Simulation summary

Q: What does PBEsol give for Cu2B2S3Se [C2] (+2% (001) biaxial strain, out-of-plane dimension fixed)?
A: The static dielectric constant ε0 is 10.3.